Calculated properties

## K3Tl2RhO6 [C2/m]
r2SCAN shifted to the HSE06 gap results
n(589 nm, E ⊥ ab): 2.14
n (E ∥ b, λ = 589 nm): 2.95
real part of the refractive index for E ∥ a at 589 nm: 2.96